With HSE06 ΔSCF, we obtain for an O atom (bonded to 1 Si at 1.60 Å and 1 Al at 1.74 Å with an angle of 134°; 2.5 Å from the defect's centre; 1.2 Å into the amorphous SiO2 from the interface) at an O vacancy with added H (charge +1; 1.1 Å into the amorphous Al2O3 from the interface) in a stack of amorphous Al2O3 on an amorphous SiO2 substrate (remark: atoms' shifts narrowly missed their lab check; one small model of the interface; includes this model's interface dipole) an E_B − ⟨E_B⟩ for O 1s (average taken inside the amorphous Al2O3 without the defect) of -0.05 eV. Calculations on an O atom (bonded to 2 Si at 1.63 Å and 1 Hf at 2.79 Å; 4.2 Å from the defect's centre; 1.7 Å into the amorphous SiO2 from the interface) at an O vacancy (charge +2; 0.6 Å into the amorphous SiO2 from the interface) in a stack of interface model of monoclinic HfO2(001) on a-SiO2 with PBEsol ΔSCF on HSE06 geometries (remark: atoms' shifts narrowly missed their lab check; one small model of the interface) yield a change in the same atom's O 1s binding energy on introducing the defect of 2.29 eV, a ΔE_B^initial(O 1s) vs. the same atom without the defect of 1.77 eV and a contribution of final-state screening to the oxygen 1s XPS shift compared with the same atom without the defect of 0.52 eV. With RPBE ΔSCF on r2SCAN+rVV10 geometries, we obtain for an O atom (bonded to C and Si, and to Cu of the surface; one of 2 alike) of intact adsorbed Si(OMe)4 on clean Cu(111) (surface concentration Γ = 1.14 nm⁻²) (remark: not checked against measurements) a core-level O 1s binding-energy shift (relative to O bonded to C and Si in gaseous Si(OMe)4, after adding the adsorbate-free surface's work function) of -0.38 eV. With HSE06 ΔSCF on r2SCAN geometries, we obtain for an O atom (neighbours Ga at 1.84 Å (which has 4 O), Zn at 1.97 Å (4 O), In at 2.08 Å (3 O); 2.93 Å from the defect) at an O vacancy with one H 3.5 Å away (charge -1; as H on metal; the missing O was bonded to 1 In and 3 Zn; the metals nearest to the vacant site are In at 1.6 Å, In at 1.8 Å, Zn at 2.0 Å, Zn at 3.6 Å and In at 3.9 Å) in amorphous InGaZnO4 quenched at 270 K/ps (remark: not checked against measurements; a learned potential made the glass; metals trap two of the electrons, and in HSE06 such forms are almost never as stable as charge +1; includes a lasting rearrangement of the glass; without the cell's charged background, about 0.2 eV higher per unit of positive charge) an O 1s binding energy relative to the average for oxygen in the defect-free film of 0.64 eV. Calculations on an O atom (bonded to 2 Si at 1.61 to 1.64 Å with an angle of 149°; 2.4 Å from the defect's centre; 0.4 Å into the amorphous SiO2 from the interface) at interstitial H (charge +1; 0.6 Å into the Si from the interface) in a stack of SiO2 on Si(110) with HSE06 ΔSCF (remark: atoms' shifts narrowly missed their lab check; one small model of the interface) yield an E_B − ⟨E_B⟩ for O 1s (average taken inside the amorphous SiO2 without the defect) of -0.13 eV. With PBEsol ΔSCF on r2SCAN geometries, we obtain for the (Lu_Hf + Y_Hf) complex in m-HfO2 (charge 0, atom: O with 1 O at 1.50 Å, 1 Hf at 2.20 Å, 1 Lu at 2.20 Å and 1 Y at 3.02 Å, 2.2 Å from the defect) (remark: such values missed their lab check; less sure, as charge may have moved towards the hole) an O 1s XPS chemical shift vs. the equivalent site in the defect-free crystal of 2.26 eV and an O 1s core-level binding energy shift relative to the average over O sites in the perfect crystal of 2.02 eV. With r2SCAN ΔSCF, we obtain for an O atom (neighbours In at 2.11 Å (which has 5 O), In at 2.12 Å (6 O), In at 2.29 Å (5 O), In at 2.57 Å (6 O); 2.57 Å from the defect) at an O vacancy (charge 0; the missing O was bonded to 3 In; nearest metals In at 1.6 Å, In at 1.9 Å, In at 2.3 Å, In at 3.3 Å and In at 3.5 Å) in amorphous ternary oxide containing indium and gallium in a mole ratio of 2 to 1 (remark: not checked against measurements; a learned potential made the glass) an O 1s binding energy relative to the average for oxygen in the defect-free film of 0.03 eV. Calculations on the (Y_Hf + H_i) complex in ZrHfO4 (Pc, No. 7) (polar orthorhombic phase, Hf and Zr in alternate (001) planes, charge 0, atom: O with 1 H at 0.98 Å, 1 Hf at 2.13 Å, 1 Zr at 2.31 Å and 1 Y at 2.34 Å, 1.0 Å from the defect) with r2SCAN ΔSCF (remark: such values missed their lab check) yield an O 1s XPS chemical shift vs. the equivalent site in the defect-free crystal of 2.28 eV, an O 1s core-level binding energy shift relative to the average over O sites in the perfect crystal of 2.06 eV, an initial-state contribution to the O 1s core-level shift relative to the same site in the perfect crystal of 1.51 eV and a screening contribution to the O 1s binding-energy shift with respect to the corresponding site in the pristine crystal of 0.77 eV. With LAK ΔSCF on r2SCAN geometries, we obtain for an O atom (neighbours Ga at 1.83 Å (which has 4 O), Ga at 1.92 Å (5 O), In at 2.40 Å (6 O)) in amorphous In-Ga-Zn oxide (In:Ga:Zn = 2:3:1) (defect-free, quenched sample 4) (remark: not checked against measurements; a learned potential made the glass) an O 1s binding energy relative to the average for oxygen in the defect-free film of -0.23 eV. With PBEsol ΔSCF on r2SCAN geometries, we obtain for the (S_O + S_O) complex in beta-Ga2O3 (C2/m, No. 12) (charge +2, on the O site with 3 Ga at 1.84 to 1.94 Å, atom: O with 4 Ga at 1.90 to 2.09 Å, 3.0 Å from the defect) (remark: such values missed their lab check) an O 1s XPS chemical shift vs. the equivalent site in the defect-free crystal of 0.76 eV and an O 1s core-level binding energy shift relative to the average over O sites in the perfect crystal of 0.87 eV. With r2SCAN ΔSCF on r2SCAN+rVV10 geometries, we obtain for an O atom (in ClHOSn; bonded to H and Sn, and to Zn of the surface; donating an H bond to O) of the adsorbed product of the step O-SnCl3* + H2O → O-SnCl2(OH)* + HCl (earlier: SnCl4 binds at O-H and loses Cl as HCl) on hydroxylated (0001) surface of wurtzite ZnO with 5.6 bridging OH groups per nm² (surface concentration Γ = 0.92 nm⁻²) (remark: not checked against measurements; the slab has an unscreened polarization field; the product may have lower forms) a ΔE_B(O 1s) relative to O bound to 2 H in H2O(g) of -5.46 eV, an O 1s binding-energy shift excluding final-state relaxation, relative to O coordinated to 2 H in gaseous H2O of -1.84 eV and a screening contribution to the O 1s binding energy shift with respect to O bound to 2 H atoms in gaseous H2O of -3.62 eV. With LAK ΔSCF on r2SCAN geometries, we obtain for the O atom (of those within 4 Å) whose 1s level changes most at an O vacancy (charge +2) in amorphous ternary oxide containing indium and zinc in a mole ratio of 2 to 1 (remark: not checked against measurements; a learned potential made the glass; without the cell's charged background, about 0.2 eV higher per unit of positive charge; some sites aren't minima in HSE06; some sites include a lasting rearrangement of the glass) a mean O 1s core-level binding-energy shift over 35 sites (relative to the O mean in the defect-free film) of 0.25 eV, a lowest O 1s core-level shift among 35 sites, relative to the mean O 1s binding energy of the defect-free film of -0.97 eV, a ΔBE(O 1s) relative to the O mean in the defect-free film (max of 35 sites) of 1.08 eV, a site-averaged oxygen 1s core-electron binding energy shift (ΔCEBE) for the 4 sites bonded to 2 indium and 1 zinc atoms, relative to the oxygen mean in the defect-free film of 0.02 eV, a site-averaged oxygen 1s core-electron binding energy shift (ΔCEBE) for the 3 sites bonded to 2 indium and 2 zinc atoms, relative to the oxygen mean in the defect-free film of 0.09 eV and an average O 1s binding energy shift of the 4 O atoms coordinated by 3 In, with respect to the O average in the defect-free film of 0.20 eV.